Relaxed structures from a DFT study of a Si dangling bond (backed by three Si) near the interface of HfSiO4 on Si(001)

They can include metastable forms and reference structures, such as a clean host or a free molecule. Learned potentials proposed many of the starting structures, and made any amorphous part.

A reaction's end (FH5Hf19O88Si123), relaxed in r2SCAN:
236
Lattice="10.8885 0 0 0 10.8885 0 -1.2979 0.0441 32.6726" pbc="T T T"
O 9.251 1.441 0.135
O 1.211 3.948 0.059
O 3.597 6.825 0.064
Si 4.831 5.783 0.43
Si 5.632 10.256 0.437
Si 0.255 5.233 0.452
Si 8.108 2.512 0.627
Si 7.439 8.662 0.615
Si 10.355 0.359 0.683
Si 2.287 2.896 0.741
Si 2.556 7.935 0.719
Si 9.332 4.194 1.725
Si 6.485 1.25 1.759
Si 6.457 6.886 1.785
Si 3.847 9.542 1.845
Si 3.851 4.162 1.898
Si 9.195 9.582 1.875
Si 1.047 1.425 2.037
Si 1.109 6.738 2.054
Si 5.197 2.699 3.145
Si 7.894 5.503 3.082
Si 2.473 0.01 3.223
Si 10.564 8.186 3.216
Si 7.861 0.038 3.272
Si 10.585 2.859 3.282
Si 5.13 8.164 3.273
Si 2.512 5.441 3.379
Si 6.568 4.101 4.492
Si 3.811 1.399 4.571
Si 9.229 1.439 4.595
Si 9.196 6.832 4.559
Si 1.086 9.539 4.564
Si 6.505 9.547 4.614
Si 1.084 4.115 4.678
Si 3.828 6.842 4.691
Si 10.618 0.047 5.912
Si 7.883 2.784 5.949
Si 5.223 5.444 5.938
Si 5.151 0.039 5.954
Si 2.447 2.724 5.976
Si 10.581 5.504 5.954
Si 2.429 8.212 5.981
Si 7.868 8.184 5.959
Si 1.078 1.372 7.333
Si 6.522 1.409 7.296
Si 3.825 4.109 7.293
Si 9.244 4.13 7.329
Si 6.536 6.817 7.342
Si 1.058 6.851 7.316
Si 3.794 9.575 7.338
Si 9.255 9.568 7.276
Si 7.886 0.032 8.636
Si 2.447 5.48 8.634
Si 2.435 0.032 8.712
Si -0.282 2.756 8.681
Si 5.174 2.763 8.662
Si 7.896 5.475 8.715
Si -0.289 8.218 8.662
Si 5.158 8.194 8.687
Si 3.827 1.416 10.028
Si 9.216 1.387 10.022
Si 1.109 4.128 10.018
Si 3.777 6.829 10.037
Si 9.258 6.867 10.044
Si 6.545 9.567 10.031
Si 6.51 4.111 10.058
Si 1.066 9.54 10.053
Si -0.315 0.02 11.37
Si 5.185 0.056 11.382
Si 7.845 2.719 11.411
Si 2.497 2.795 11.383
Si -0.247 5.504 11.368
Si 5.144 5.486 11.406
Si 2.426 8.178 11.422
Si 7.889 8.206 11.418
Si 1.108 1.387 12.626
Si 9.243 4.133 12.652
Si 3.833 9.568 12.712
Si 6.48 1.386 12.846
Si 3.835 4.133 12.828
Si 1.08 6.819 12.822
Si 6.5 6.845 12.764
Si 9.234 9.575 12.796
Si -0.241 2.763 13.91
Si 2.446 0.05 14.003
Si 7.859 5.416 14.045
Si 5.172 8.261 14.137
Si 2.479 5.487 14.207
Si -0.311 8.192 14.158
Si 7.845 10.891 14.194
Si 5.151 2.772 14.262
Si 9.307 1.469 15.289
Si 1.033 4.051 15.393
Si 9.101 6.848 15.422
Si 1.15 9.582 15.408
Si 3.656 1.388 15.515
Si 6.603 4.116 15.596
Si 3.87 6.886 15.556
Si 6.525 9.53 15.667
Si -0.163 0.194 16.609
Si -0.505 5.315 16.579
Si 5.666 5.947 16.729
Si 1.946 2.426 16.842
Si 8.349 2.987 16.798
Si 2.734 8.531 16.821
Si 4.897 10.795 16.831
Si 7.352 7.603 16.867
O 9.362 4.216 17.254
O 0.849 1.282 17.405
O 3.85 9.637 17.528
F 4.601 3.493 17.644
H 9.941 10.33 17.617
O 0.332 6.177 17.671
O 5.389 0.77 18.135
O 8.213 2.046 18.098
H 3.718 3.43 18.061
H 5.365 5.747 18.162
O 2.334 2.995 18.334
O 2.074 8.206 18.288
O 7.657 7.578 18.487
Hf 0.58 7.16 19.311
O 3.152 0.646 19.602
Si 4.794 0.983 19.615
O -0.32 0.443 19.846
O 9.915 8.555 19.782
Hf 3.199 9.407 19.886
Hf 8.819 1.716 19.955
Hf 1.482 2.05 19.985
O 9.803 5.877 20.001
O -0.122 3.248 20.147
O 4.143 7.718 20.101
O 7.488 0.383 20.304
O 5.094 2.415 20.275
O 4.316 5.022 20.259
O 1.935 6.237 20.325
O 1.273 9.219 20.344
Hf 8.234 7.287 20.355
O 8.315 3.63 20.45
Si -0.23 9.833 20.518
O 5.185 10.516 20.486
Si 9.706 4.381 20.717
Si 3.505 6.352 20.743
Si 4.232 3.596 21.023
O 2.689 3.14 21.054
O 7.593 8.981 21.274
Si 6.61 10.35 21.449
O 7.035 6.217 21.651
O 1.379 0.94 21.882
O 9.324 1.65 22.107
O 3.164 9.756 22.058
O -0.628 9.895 22.079
O 9.956 4.723 22.292
O 3.608 6.557 22.323
O 9.286 7.351 22.344
O 4.876 3.875 22.515
O 5.731 9.232 22.612
Si 2.66 0.289 22.718
O 6.906 0.556 22.66
O 3.821 1.355 22.925
Si 8.01 1.66 23.122
Si 9.653 6.026 23.218
Hf 7.341 7.992 23.196
Hf -0.193 0.39 23.323
Hf 6.54 5.034 23.323
Hf 4.122 8.183 23.326
O 7.324 3.102 23.363
O 5.729 6.954 23.902
O 2.071 7.989 24.021
O 8.241 5.889 24.05
O 1.839 10.898 24.103
Hf 4.566 2.674 24.214
O 0.035 6.178 24.182
O 8.896 0.991 24.355
O 7.838 9.13 24.662
Si 1.335 6.813 24.881
O 5.67 1.29 25.019
O -0.243 10.017 24.96
O 5.616 4.374 25.17
O 2.435 5.659 25.209
O 3.97 9.205 25.163
O 2.999 3.106 25.337
Hf 1.74 9.425 25.727
Hf 8.853 10.315 25.8
Si 2.52 4.387 26.209
O 0.957 7.673 26.202
Si 5.904 1.088 26.584
Si 4.526 9.258 26.69
O 7.442 0.677 26.922
O -1.058 1.175 26.948
O 1.06 4.278 26.935
O 5.653 8.154 27.061
O 5.059 10.718 27.089
Hf 5.706 4.416 27.214
O 1.206 10.63 27.215
O 5.613 2.487 27.302
O 3.582 4.61 27.445
O 8.978 9.167 27.406
O 3.155 9.09 27.52
O 7.625 4.71 27.732
Si 0.208 0.776 27.816
O 1.131 2.016 28.394
O 5.188 6.139 28.645
Si 5.801 7.646 28.621
Hf 8.407 1.097 28.679
Hf 0.598 4.095 28.782
O 9.568 3.205 28.887
Si 8.473 8.889 28.907
Si 8.645 4.599 28.984
O 7.384 7.675 28.999
O 3.537 0.845 29.055
O -0.924 5.61 29.056
O -0.589 0.3 29.181
O 5.249 3.805 29.541
O 7.84 10.266 29.468
Si 2.311 1.696 29.574
O 1.62 5.717 29.639
O 4.907 8.565 29.584
Hf 3.679 5.045 29.698
Hf 3.35 9.778 29.661
O 7.172 2.075 29.783
O -1.085 8.509 29.821
O 2.409 3.309 29.891
O 1.618 8.775 29.923
O 7.721 4.554 30.326
Si 6.547 3.401 30.427
Hf 0.18 7.019 30.396
O 1.578 0.672 30.607
Hf 0.197 10.103 30.739
O 3.981 5.392 31.585
O 3.853 10.265 31.558
O -0.95 6.105 31.718
H 6.566 8.303 31.919
O 6.112 3.197 31.961
O -1.041 10.8 32.04
O 0.404 8.43 32.056
H 1.696 2.235 32.325

A reaction's end (FH5Hf19O88Si123), relaxed in r2SCAN:
236
Lattice="10.8885 0 0 0 10.8885 0 -1.2979 0.0441 32.6726" pbc="T T T"
O 9.247 1.45 0.136
O 1.205 3.957 0.056
O 3.595 6.833 0.064
Si 0.249 5.242 0.449
Si 4.829 5.791 0.43
Si 5.629 10.264 0.435
Si 8.103 2.518 0.626
Si 7.436 8.672 0.612
Si 10.352 0.367 0.681
Si 2.282 2.905 0.738
Si 2.553 7.942 0.719
Si 9.326 4.204 1.721
Si 6.479 1.258 1.757
Si 6.454 6.896 1.782
Si 3.843 9.552 1.842
Si 3.845 4.172 1.895
Si 9.191 9.591 1.872
Si 1.043 1.435 2.034
Si 1.104 6.746 2.052
Si 5.192 2.708 3.14
Si 7.889 5.513 3.077
Si 2.469 0.021 3.218
Si 10.56 8.196 3.211
Si 7.856 0.048 3.268
Si 10.58 2.87 3.277
Si 5.127 8.175 3.268
Si 2.507 5.45 3.376
Si 6.562 4.112 4.486
Si 3.806 1.41 4.565
Si 9.223 1.45 4.588
Si 9.191 6.843 4.554
Si 1.081 9.55 4.557
Si 6.499 9.558 4.609
Si 1.079 4.126 4.673
Si 3.822 6.854 4.683
Si 5.146 0.051 5.947
Si 10.613 0.06 5.903
Si 7.878 2.796 5.94
Si 5.217 5.457 5.928
Si 10.576 5.516 5.948
Si 2.443 2.736 5.969
Si 2.424 8.223 5.973
Si 7.863 8.196 5.952
Si 1.072 1.384 7.323
Si 6.516 1.423 7.287
Si 3.819 4.125 7.284
Si 9.238 4.143 7.32
Si 6.528 6.828 7.331
Si 1.052 6.865 7.307
Si 3.788 9.588 7.329
Si 9.249 9.583 7.266
Si 7.883 0.048 8.626
Si 2.44 5.494 8.626
Si 2.43 0.045 8.7
Si -0.288 2.768 8.67
Si 5.17 2.781 8.651
Si 7.889 5.489 8.702
Si -0.294 8.235 8.651
Si 5.152 8.207 8.675
Si 3.82 1.435 10.01
Si 9.213 1.403 10.014
Si 1.101 4.141 10.008
Si 6.508 4.126 10.049
Si 3.769 6.846 10.025
Si 9.25 6.883 10.025
Si 1.06 9.559 10.043
Si 6.54 9.58 10.016
Si -0.318 0.039 11.364
Si 5.181 0.077 11.356
Si 7.847 2.738 11.404
Si 2.488 2.807 11.371
Si -0.261 5.519 11.35
Si 5.138 5.502 11.39
Si 2.417 8.197 11.41
Si 7.89 8.225 11.402
Si 1.098 1.41 12.627
Si 9.243 4.151 12.653
Si 6.494 6.867 12.74
Si 3.821 9.606 12.685
Si 6.481 1.394 12.823
Si 3.826 4.149 12.809
Si 1.06 6.835 12.798
Si 9.232 9.592 12.786
Si -0.231 2.795 13.925
Si 2.436 0.069 14.002
Si 7.851 5.444 14.032
Si -0.315 8.207 14.148
Si 5.174 8.309 14.089
Si 7.849 0.025 14.182
Si 5.145 2.774 14.229
Si 2.454 5.501 14.171
Si 9.313 1.485 15.285
Si 1.058 4.068 15.419
Si 9.095 6.865 15.418
Si 1.15 9.588 15.405
Si 3.661 1.408 15.504
Si 3.839 6.938 15.459
Si 6.604 4.098 15.562
Si 6.518 9.555 15.645
Si -0.14 0.22 16.596
Si -0.502 5.335 16.573
Si 5.631 5.97 16.583
Si 8.361 2.994 16.802
Si 2.74 8.542 16.823
Si 4.892 10.814 16.82
Si 2.009 2.466 16.895
Si 7.343 7.639 16.852
O 9.359 4.236 17.24
O 0.885 1.298 17.368
O 3.86 9.647 17.512
H 9.959 10.364 17.608
O 0.316 6.209 17.664
F 5.065 5.628 18.046
O 5.355 0.828 18.115
O 8.211 2.078 18.115
O 2.102 8.189 18.29
O 2.385 2.972 18.384
O 7.621 7.679 18.465
H 7.03 5.511 19.054
Hf 0.588 7.152 19.327
H 7.366 4.98 19.466
O 3.149 0.618 19.625
Si 4.78 0.981 19.616
O -0.317 0.406 19.84
O 9.903 8.517 19.786
Hf 3.199 9.388 19.917
Hf 8.849 1.682 19.962
Hf 1.525 2.065 19.985
O 9.81 5.846 20.006
O -0.105 3.228 20.145
O 4.148 7.708 20.149
O 7.518 0.349 20.291
O 5.087 2.417 20.266
O 4.323 5.015 20.345
O 1.938 6.223 20.341
Hf 8.202 7.228 20.326
O 1.263 9.175 20.347
O 8.349 3.59 20.507
Si -0.242 9.799 20.519
O 5.202 10.509 20.465
Si 9.742 4.356 20.741
Si 3.502 6.34 20.784
O 2.692 3.124 21.12
Si 4.233 3.579 21.058
O 7.582 8.938 21.249
Si 6.624 10.326 21.433
O 7.023 6.208 21.695
O 1.378 0.915 21.893
O 9.339 1.62 22.107
O 3.166 9.743 22.064
O -0.632 9.865 22.082
O 10.001 4.708 22.309
O 9.28 7.318 22.321
O 3.581 6.554 22.366
O 4.898 3.836 22.548
O 6.918 0.542 22.64
O 5.738 9.222 22.608
Si 2.659 0.275 22.729
O 3.826 1.331 22.942
Si 8.021 1.641 23.12
Si 9.665 6.015 23.22
Hf 7.344 7.97 23.18
Hf -0.187 0.362 23.323
Hf 4.135 8.175 23.345
O 7.353 3.087 23.374
Hf 6.552 5.011 23.357
O 5.735 6.948 23.922
O 2.081 7.995 24.046
O 8.26 5.864 24.061
O 1.844 10.883 24.116
Hf 4.554 2.653 24.235
O 0.04 6.195 24.187
O 8.9 0.966 24.352
O 7.861 9.105 24.65
Si 1.341 6.813 24.895
O 5.676 1.274 25.027
O -0.235 10 24.974
O 5.617 4.357 25.187
O 2.437 5.652 25.217
O 3.982 9.208 25.176
O 2.989 3.094 25.356
Hf 1.745 9.42 25.742
Hf 8.854 10.294 25.798
Si 2.516 4.383 26.22
O 0.966 7.664 26.222
Si 5.911 1.078 26.591
Si 4.534 9.256 26.702
O 7.448 0.664 26.923
O -1.055 1.17 26.948
O 1.056 4.283 26.944
O 5.66 8.154 27.076
O 5.064 10.715 27.108
Hf 5.705 4.408 27.229
O 1.213 10.628 27.232
O 5.623 2.478 27.31
O 8.973 9.153 27.41
O 3.58 4.606 27.456
O 3.163 9.085 27.531
O 7.623 4.712 27.741
Si 0.209 0.777 27.818
O 1.13 2.018 28.398
Si 5.801 7.644 28.635
Hf 8.409 1.096 28.678
O 5.185 6.139 28.655
Hf 0.596 4.096 28.79
O 9.567 3.207 28.891
Si 8.471 8.887 28.913
Si 8.645 4.6 28.991
O 7.384 7.673 29.019
O 3.535 0.847 29.059
O -0.925 5.612 29.064
O -0.589 0.303 29.184
O 5.249 3.803 29.541
O 7.841 10.266 29.469
Si 2.309 1.698 29.579
O 1.62 5.72 29.645
O 4.906 8.564 29.597
Hf 3.676 5.046 29.702
Hf 3.349 9.778 29.66
O 7.174 2.073 29.786
O -1.084 8.512 29.825
O 2.407 3.31 29.899
O 1.617 8.778 29.928
O 7.721 4.552 30.333
Si 6.547 3.399 30.427
Hf 0.18 7.024 30.397
O 1.575 0.677 30.613
Hf 0.195 10.108 30.741
O 3.981 5.395 31.589
O 3.851 10.274 31.558
O -0.956 6.116 31.719
H 6.564 8.312 31.917
O 6.104 3.199 31.96
O -1.044 10.808 32.04
O 0.4 8.437 32.059
H 1.691 2.245 32.322

A reaction's end (FH5Hf19O88Si123), relaxed in r2SCAN:
236
Lattice="10.8885 0 0 0 10.8885 0 -1.2979 0.0441 32.6726" pbc="T T T"
O 9.24 1.446 0.137
O 1.197 3.956 0.06
O 3.586 6.829 0.062
Si 0.242 5.242 0.45
Si 4.82 5.788 0.435
Si 5.622 10.262 0.439
Si 8.096 2.515 0.627
Si 7.427 8.669 0.617
Si 10.345 0.363 0.679
Si 2.273 2.904 0.742
Si 2.547 7.94 0.721
Si 9.316 4.203 1.721
Si 6.471 1.258 1.758
Si 6.443 6.895 1.787
Si 3.835 9.551 1.844
Si 3.835 4.171 1.901
Si 9.183 9.59 1.875
Si 1.033 1.432 2.035
Si 1.095 6.746 2.054
Si 5.182 2.706 3.144
Si 7.879 5.511 3.08
Si 2.458 0.018 3.221
Si 10.55 8.194 3.215
Si 7.847 0.047 3.27
Si 10.569 2.868 3.278
Si 5.116 8.174 3.272
Si 2.495 5.45 3.38
Si 6.551 4.112 4.49
Si 3.794 1.409 4.568
Si 9.212 1.45 4.591
Si 9.179 6.842 4.557
Si 1.069 9.55 4.561
Si 6.488 9.558 4.612
Si 1.066 4.125 4.676
Si 3.81 6.854 4.688
Si 10.6 0.059 5.907
Si 7.865 2.795 5.945
Si 5.204 5.456 5.932
Si 5.133 0.05 5.951
Si 2.43 2.735 5.972
Si 10.562 5.514 5.951
Si 2.411 8.223 5.978
Si 7.85 8.194 5.955
Si 1.058 1.385 7.327
Si 6.502 1.422 7.292
Si 3.805 4.125 7.287
Si 9.224 4.143 7.326
Si 6.514 6.829 7.337
Si 1.037 6.864 7.311
Si 3.774 9.588 7.334
Si 9.234 9.582 7.269
Si 7.867 0.046 8.631
Si 2.424 5.494 8.63
Si 2.415 0.046 8.706
Si -0.302 2.769 8.676
Si 5.155 2.781 8.654
Si 7.874 5.488 8.708
Si -0.31 8.234 8.654
Si 5.136 8.207 8.682
Si 3.804 1.438 10.016
Si 9.195 1.402 10.018
Si 1.084 4.144 10.015
Si 3.751 6.846 10.031
Si 9.234 6.884 10.032
Si 1.042 9.559 10.045
Si 6.522 9.582 10.024
Si 6.491 4.125 10.054
Si -0.337 0.038 11.368
Si 5.164 0.082 11.365
Si 7.83 2.737 11.408
Si 2.473 2.81 11.377
Si -0.278 5.522 11.36
Si 5.12 5.501 11.395
Si 2.396 8.198 11.414
Si 7.87 8.223 11.409
Si 1.08 1.412 12.627
Si 9.224 4.152 12.658
Si 6.474 6.863 12.748
Si 3.8 9.606 12.686
Si 6.464 1.399 12.835
Si 3.808 4.153 12.818
Si 1.041 6.84 12.81
Si 9.212 9.592 12.791
Si -0.25 2.795 13.925
Si 2.414 0.069 13.999
Si 7.825 5.434 14.041
Si 5.146 8.305 14.089
Si 7.829 0.023 14.19
Si 5.131 2.786 14.242
Si 2.441 5.511 14.183
Si -0.345 8.207 14.16
Si 9.29 1.494 15.289
Si 1.035 4.075 15.418
Si 9.055 6.862 15.425
Si 1.121 9.599 15.409
Si 3.641 1.409 15.498
Si 3.833 6.94 15.48
Si 6.573 4.12 15.592
Si 6.49 9.543 15.641
Si -0.161 0.235 16.606
Si -0.529 5.338 16.574
Si 5.582 5.961 16.668
Si 8.335 3 16.81
Si 2.715 8.551 16.816
Si 4.874 10.816 16.811
Si 1.994 2.471 16.883
Si 7.311 7.643 16.88
O 9.341 4.238 17.252
O 0.87 1.312 17.379
O 3.832 9.661 17.519
H 9.939 10.379 17.618
O 0.3 6.21 17.666
H 4.968 5.586 17.958
O 5.355 0.829 18.103
O 8.215 2.061 18.111
O 2.077 8.201 18.287
O 2.396 2.98 18.368
O 7.708 7.799 18.45
Hf 0.604 7.122 19.332
F 6.884 5.541 19.358
O 3.165 0.629 19.633
Si 4.8 0.98 19.609
O -0.293 0.384 19.846
H 6.038 5.345 19.792
O 9.934 8.484 19.812
Hf 3.208 9.396 19.893
Hf 8.867 1.666 19.951
Hf 1.546 2.092 19.981
O 9.802 5.829 20.002
O 4.2 7.713 20.049
O -0.096 3.228 20.144
O 7.536 0.334 20.285
O 5.123 2.42 20.254
O 4.499 5.042 20.284
O 2.029 6.168 20.259
Hf 8.189 7.207 20.302
O 1.291 9.15 20.372
O 8.344 3.555 20.505
Si -0.218 9.778 20.528
O 5.219 10.509 20.457
Si 9.721 4.339 20.735
Si 3.572 6.361 20.718
Si 4.29 3.589 21.046
O 2.735 3.211 21.066
O 7.585 8.921 21.241
Si 6.641 10.318 21.423
O 7.014 6.219 21.769
O 1.408 0.948 21.883
O 3.193 9.752 22.048
O 9.353 1.615 22.106
O -0.603 9.862 22.092
O 9.987 4.694 22.303
O 3.649 6.574 22.293
O 9.279 7.304 22.32
O 4.92 3.863 22.537
O 6.932 0.532 22.634
O 5.748 9.219 22.604
Si 2.685 0.284 22.71
O 3.845 1.355 22.91
Si 8.032 1.634 23.116
Si 9.676 6.006 23.218
Hf 7.354 7.968 23.177
Hf -0.167 0.373 23.316
O 7.345 3.07 23.39
Hf 6.581 5.016 23.408
Hf 4.16 8.175 23.353
O 5.741 6.961 23.961
O 2.113 7.981 24.027
O 8.294 5.849 24.095
O 1.871 10.886 24.097
Hf 4.576 2.654 24.227
O 0.074 6.184 24.156
O 8.915 0.963 24.349
O 7.885 9.102 24.647
Si 1.363 6.808 24.879
O 5.658 1.254 25.032
O -0.211 10.011 24.967
O 5.62 4.352 25.203
O 2.457 5.649 25.213
O 3.992 9.222 25.177
O 3.008 3.093 25.344
Hf 1.758 9.425 25.728
Hf 8.873 10.293 25.793
Si 2.53 4.378 26.215
O 0.977 7.667 26.197
Si 5.917 1.066 26.595
Si 4.54 9.25 26.706
O 7.46 0.661 26.911
O -1.043 1.172 26.944
O 1.067 4.277 26.933
O 5.66 8.14 27.073
O 5.081 10.702 27.128
Hf 5.71 4.398 27.249
O 1.23 10.636 27.215
O 5.633 2.466 27.313
O 8.988 9.15 27.406
O 3.586 4.597 27.458
O 3.165 9.079 27.529
O 7.63 4.707 27.746
Si 0.222 0.775 27.812
O 1.138 2.018 28.399
Si 5.807 7.639 28.634
Hf 8.42 1.093 28.67
O 5.19 6.135 28.663
Hf 0.605 4.096 28.782
O 9.578 3.204 28.89
Si 8.479 8.883 28.907
Si 8.655 4.596 28.994
O 7.391 7.67 29.012
O 3.536 0.844 29.065
O -0.916 5.609 29.063
O -0.578 0.294 29.174
O 5.257 3.8 29.537
O 7.85 10.264 29.46
Si 2.311 1.697 29.585
O 1.627 5.72 29.641
O 4.913 8.562 29.595
Hf 3.678 5.043 29.709
Hf 3.356 9.774 29.661
O 7.184 2.07 29.779
O -1.079 8.508 29.823
O 2.411 3.309 29.901
O 1.62 8.779 29.929
O 7.73 4.545 30.337
Si 6.555 3.392 30.426
Hf 0.185 7.023 30.4
O 1.572 0.682 30.621
Hf 0.197 10.108 30.743
O 3.978 5.39 31.595
O 3.848 10.269 31.559
O -0.955 6.115 31.719
H 6.554 8.309 31.921
O 6.103 3.191 31.955
O -1.052 10.805 32.035
O 0.398 8.437 32.059
H 1.684 2.246 32.327

A reaction's end (FH5Hf19O88Si123), relaxed in r2SCAN:
236
Lattice="10.8885 0 0 0 10.8885 0 -1.2979 0.0441 32.6726" pbc="T T T"
O 9.255 1.442 0.135
O 1.218 3.948 0.055
O 3.604 6.827 0.067
Si 4.836 5.783 0.429
Si 5.637 10.255 0.435
Si 0.26 5.231 0.45
Si 8.112 2.511 0.627
Si 7.445 8.662 0.611
Si 10.358 0.359 0.684
Si 2.293 2.894 0.737
Si 2.559 7.934 0.717
Si 9.339 4.191 1.725
Si 6.491 1.246 1.758
Si 6.465 6.884 1.781
Si 3.854 9.54 1.843
Si 3.857 4.16 1.895
Si 9.2 9.579 1.873
Si 1.054 1.424 2.035
Si 1.115 6.734 2.053
Si 5.205 2.696 3.141
Si 7.902 5.502 3.078
Si 2.481 0.009 3.219
Si 10.572 8.184 3.212
Si 7.868 0.035 3.271
Si 10.594 2.857 3.281
Si 5.139 8.162 3.269
Si 2.52 5.438 3.377
Si 6.578 4.098 4.487
Si 3.821 1.396 4.567
Si 9.239 1.435 4.591
Si 9.206 6.829 4.555
Si 1.096 9.535 4.558
Si 6.514 9.543 4.612
Si 1.094 4.112 4.677
Si 3.838 6.838 4.686
Si 10.629 0.043 5.906
Si 7.893 2.781 5.943
Si 5.234 5.439 5.931
Si 5.161 0.036 5.95
Si 2.459 2.72 5.973
Si 10.591 5.502 5.95
Si 2.44 8.208 5.975
Si 7.88 8.18 5.955
Si 1.091 1.365 7.326
Si 6.534 1.405 7.29
Si 3.84 4.104 7.288
Si 9.255 4.126 7.323
Si 1.07 6.848 7.31
Si 6.548 6.81 7.335
Si 3.805 9.571 7.332
Si 9.268 9.563 7.27
Si 7.901 0.029 8.628
Si 2.461 5.476 8.626
Si 2.449 0.027 8.707
Si -0.269 2.75 8.671
Si 5.19 2.759 8.659
Si 7.91 5.47 8.709
Si -0.273 8.217 8.658
Si 5.172 8.188 8.676
Si 3.842 1.41 10.022
Si 9.233 1.382 10.014
Si 1.126 4.12 10.006
Si 3.791 6.826 10.027
Si 9.275 6.861 10.035
Si 6.561 9.559 10.017
Si 6.529 4.106 10.056
Si 1.082 9.538 10.052
Si -0.298 0.022 11.368
Si 5.202 0.043 11.368
Si 7.869 2.714 11.405
Si 2.511 2.789 11.375
Si -0.226 5.497 11.354
Si 5.156 5.483 11.396
Si 2.445 8.174 11.418
Si 7.909 8.204 11.406
Si 1.123 1.391 12.629
Si 9.276 4.125 12.645
Si 6.513 6.848 12.746
Si 3.852 9.567 12.709
Si 6.503 1.366 12.824
Si 3.845 4.132 12.817
Si 1.101 6.807 12.809
Si 9.253 9.572 12.788
Si -0.202 2.776 13.931
Si 2.46 0.047 14
Si 7.882 5.42 14.01
Si -0.284 8.184 14.136
Si 5.2 8.266 14.134
Si 5.164 2.748 14.222
Si 2.493 5.484 14.207
Si 7.868 10.888 14.19
Si 9.338 1.459 15.281
Si 1.079 4.048 15.436
Si 9.126 6.84 15.391
Si 1.174 9.563 15.397
Si 3.682 1.385 15.505
Si 6.639 4.071 15.528
Si 3.889 6.891 15.543
Si 6.548 9.536 15.673
Si -0.127 0.183 16.59
Si -0.493 5.321 16.576
Si 5.729 5.918 16.631
Si 8.377 2.973 16.784
Si 7.394 7.604 16.843
Si 2.755 8.533 16.835
Si 4.908 10.802 16.835
Si 2.017 2.427 16.897
O 9.367 4.218 17.236
O 0.897 1.258 17.361
O 3.868 9.642 17.529
H 2.766 5.65 17.63
H 9.979 10.325 17.606
O 0.275 6.236 17.67
O 5.339 0.835 18.127
O 8.207 2.052 18.09
H 2.976 5.081 18.06
F 5.468 5.515 18.161
O 2.084 8.207 18.295
O 2.373 2.931 18.393
O 7.645 7.559 18.465
Hf 0.552 7.193 19.324
O 3.121 0.627 19.634
Si 4.749 0.998 19.621
O -0.339 0.456 19.844
O 9.878 8.571 19.78
Hf 3.176 9.406 19.919
Hf 8.809 1.729 19.958
Hf 1.477 2.069 19.998
O 9.78 5.888 19.998
O -0.143 3.26 20.135
O 4.113 7.719 20.164
O 7.481 0.39 20.3
O 5.045 2.439 20.261
O 4.237 5.028 20.32
Hf 8.202 7.282 20.35
O 1.238 9.222 20.338
O 1.875 6.277 20.386
O 8.298 3.64 20.451
Si -0.263 9.847 20.518
O 5.174 10.529 20.477
Si 9.691 4.392 20.714
Si 3.449 6.36 20.798
Si 4.185 3.596 21.049
O 2.648 3.131 21.13
O 7.565 8.981 21.261
Si 6.597 10.36 21.443
O 7.013 6.219 21.652
O 1.356 0.928 21.901
O 9.313 1.657 22.108
O 3.14 9.755 22.071
O -0.659 9.901 22.08
O 9.944 4.731 22.288
O 9.264 7.356 22.333
O 3.563 6.552 22.38
O 4.867 3.862 22.531
O 5.715 9.243 22.613
Si 2.64 0.289 22.735
O 6.894 0.566 22.655
O 3.809 1.344 22.941
Si 7.999 1.667 23.123
Si 9.638 6.035 23.213
Hf 7.324 7.999 23.192
Hf -0.209 0.389 23.328
Hf 6.526 5.035 23.325
Hf 4.109 8.19 23.337
O 7.321 3.11 23.368
O 5.718 6.962 23.903
O 8.227 5.895 24.046
O 2.053 8.005 24.039
O 1.825 10.9 24.123
Hf 4.55 2.672 24.224
O 0.018 6.193 24.178
O 8.88 0.993 24.357
O 7.827 9.133 24.66
Si 1.316 6.819 24.887
O 5.667 1.293 25.024
O -0.258 10.016 24.968
O 5.605 4.378 25.175
O 2.415 5.663 25.215
O 3.961 9.208 25.171
O 2.985 3.109 25.346
Hf 1.725 9.425 25.739
Hf 8.837 10.317 25.802
Si 2.506 4.393 26.214
O 0.938 7.672 26.213
Si 5.895 1.092 26.589
Si 4.519 9.261 26.696
O 7.432 0.681 26.93
O 1.048 4.282 26.942
O -1.068 1.176 26.953
O 5.646 8.159 27.068
O 5.051 10.722 27.093
Hf 5.697 4.42 27.215
O 1.192 10.624 27.234
O 5.6 2.491 27.306
O 3.572 4.617 27.449
O 8.963 9.171 27.41
O 3.149 9.092 27.528
O 7.616 4.713 27.734
Si 0.196 0.778 27.823
O 1.123 2.018 28.396
O 5.181 6.142 28.648
Si 5.793 7.648 28.627
Hf 8.397 1.1 28.685
Hf 0.588 4.095 28.788
O 9.558 3.208 28.892
Si 8.463 8.892 28.912
Si 8.636 4.602 28.986
O 7.376 7.677 29.007
O 3.534 0.849 29.054
O -0.933 5.614 29.059
O -0.6 0.308 29.191
O 5.239 3.806 29.546
O 7.831 10.268 29.475
Si 2.306 1.698 29.573
O 1.612 5.718 29.644
O 4.899 8.567 29.59
Hf 3.671 5.047 29.698
Hf 3.343 9.782 29.662
O 7.162 2.078 29.788
O -1.092 8.512 29.823
O 2.401 3.31 29.893
O 1.612 8.774 29.925
O 7.712 4.558 30.329
Si 6.539 3.405 30.431
Hf 0.173 7.02 30.394
O 1.577 0.668 30.603
Hf 0.193 10.102 30.738
O 3.982 5.392 31.585
O 3.853 10.271 31.558
O -0.953 6.105 31.72
H 6.574 8.303 31.915
O 6.11 3.2 31.967
O -1.038 10.798 32.044
O 0.403 8.428 32.058
H 1.702 2.233 32.322
